First-principles data

Cd2Mg3ZnO6 (space group Cm); DFT (PBEsol); alloy formation enthalpy from the P21 parent compounds CdZn2O3 and CdMg2O3: -3.491 meV atom⁻¹